r2SCAN+rVV10 gives Hf₀.₂₅Zr₀.₇₅O₂, polar orthorhombic phase (Pca21) (stress-free, one quasi-random Zr24Hf8O64 cell, uniform polarization reversal with the polar and spacer layers swapping roles) (remark: not checked against measurements; another path to the same state is lower) a switching barrier of 102.7 meV per formula unit. DD-RSH-CAM predicts that B on the O site in α-tin monoxide (remark: this charge state isn't settled) has a distance from the B atom to its nearest neighbour, O (charge +3) of 1.26 Å, a displacement of the B atom from the lattice site (charge +3) of 0.73 Å, a distance from the B atom to its nearest neighbour, O (charge +2) of 1.30 Å, a displacement of the B atom from the lattice site (charge +2) of 0.66 Å, a distance from the B atom to its nearest neighbour, Sn (charge -1) of 2.22 Å and a displacement of the B atom from the lattice site (charge -1) of 0.08 Å. PBEsol on HSE06 geometries gives P on the Si site in sinoite (disilicon dinitride oxide) (charge -2, spin 1/2, about C1 symmetry, nucleus: Si with 1 O at 1.62 Å and 3 N at 1.71 to 1.72 Å, 2.73 Å from the atom with the most spin) (remark: this charge is never the stable one; the isotropic part lacks core polarization) an isotropic ²⁹Si hyperfine coupling a of -25.2 MHz and an axial ²⁹Si hyperfine coupling b (A∥ = a + 2b) of -1.90 MHz. HSE06 hybrid DFT gives Be on the Al site in α-aluminum oxide (remark: not checked against measurements) an emission width at 300 K (electron capture at charge 0) of 0.82 eV.